Formula & System & Method & Interatomic distance r(Si-H) for the bond to the departing group [Å] & Magnitude of the imaginary vibrational frequency [cm⁻¹] \\
\hline
second transition state in the aqueous cleavage of the Si-H bond of Si(GeH3)3-H (a cluster model of SiGe) by F⁻ with NH4⁺ & 3 further explicit waters, etchant at 1 mol/L, its parts already together, associative path; at this point: Si-H breaks and H transfer & B3LYP-D4/C-PCM & 1.929 & 460 \\